Within HSE06, the (100) surface of Zr4RhGe in I422 (13.1 Å film) is found to have a work function φ of 3.11 eV. Within r²SCAN, RuRhAl12 in Amm2 is found to have a near-Fermi-level density of states (DOS, window half-width ≈ 0.4 eV) of 0.293 states/eV per atom.